Computed values

At the RPBE//rev-vdW-DF2 level, layer of H adatoms on the (110) surface of RuAl with mixed Al-Ru termination (1.01 nm² surface supercell) (remark: not checked against measurements) shows a mean energy of formation per adsorbate from H<sub>2</sub>(g) at 1.0 per nm² of -0.53 eV, a mean energy of formation per adsorbate from H<sub>2</sub>(g) at 3.9 per nm² of -0.57 eV, a mean energy of formation per adsorbate from H<sub>2</sub>(g) at 7.9 per nm² of -0.58 eV, a mean energy of formation per adsorbate from H<sub>2</sub>(g) at 9.9 per nm² of -0.51 eV, a mean energy of formation per adsorbate from H<sub>2</sub>(g) at 11.8 per nm² of -0.47 eV and a mean energy of formation per adsorbate from H<sub>2</sub>(g) at 13.8 per nm² of -0.43 eV.
According to optB88-vdW//rev-vdW-DF2, NH<sub>2</sub> adsorbed on PtSi(011) with Si termination (axes b < a < c) (1.58 nm² surface supercell) (remark: not checked against measurements) has an average formation energy per adsorbate at a coverage of 0.6 nm⁻², relative to gas-phase NH<sub>3</sub> and H<sub>2</sub> of -1.18 eV, an average formation energy per adsorbate at a coverage of 2.5 nm⁻², relative to gas-phase NH<sub>3</sub> and H<sub>2</sub> of -1.20 eV and an average formation energy per adsorbate at a coverage of 5.1 nm⁻², relative to gas-phase NH<sub>3</sub> and H<sub>2</sub> of -1.20 eV.
According to optB88-vdW//rev-vdW-DF2, C adatom layer on the Si-terminated (111) face of C54-type TiSi<sub>2</sub> (1.36 nm² surface supercell) (remark: not checked against measurements; lies above a mixture of thinner and denser layers in rev-vdW-DF2) has an average formation energy per adsorbate at a coverage of 2.2 nm⁻², relative to gas-phase CH<sub>4</sub> and H<sub>2</sub> of 1.53 eV.
According to optB88-vdW//rev-vdW-DF2, atomic F overlayer on the Si-terminated (112) plane of WSi<sub>2</sub> with tetragonal crystal structure (1.24 nm² surface supercell) (remark: not checked against measurements) has a mean energy of formation per adsorbate from F<sub>2</sub>(g) at 0.8 per nm² of -4.52 eV, a mean energy of formation per adsorbate from F<sub>2</sub>(g) at 2.4 per nm² of -4.48 eV and a mean energy of formation per adsorbate from F<sub>2</sub>(g) at 4.8 per nm² of -4.42 eV.